{"compound": "near-interface Si dangling bond (three N neighbours) with an extra Br, Si3N4 on polar-face GaN", "system": "1.0 Å from the N-face GaN (000-1) interface (interface 2) into the amorphous Si3N4", "method": "HISS", "remark": "one site in one model; shallow levels aren't counted; a lower structure may be missing; the passivant doesn't stay bonded at the defect; the defect moves or rebonds away from this site; a nearby site is lower; a lower state of another sort isn't counted; its rebonding leaves an atom further out short of a bond", "stable charge state at the VBM of GaN [e]": 2, "thermodynamically stable charge state at E_F = E_CBM in GaN [e]": 0.00}